Calculated properties

r2SCAN meta-GGA run on MgCuLiSiS4 (space group P2_1) finished: interband spacing to the next-higher band at the electron band edge = 0.47 eV, minimum VB1–VB2 splitting over states near the VBM = 0.00 eV, effective hole mass mh* along the direction of smallest mass = 2.45 m_e, mh* along the heaviest direction = 4.68 m_e, absolute VBM offset between spin channels = 0.00 eV, vertical energy spacing from the valence band edge to the next band below = 0.17 eV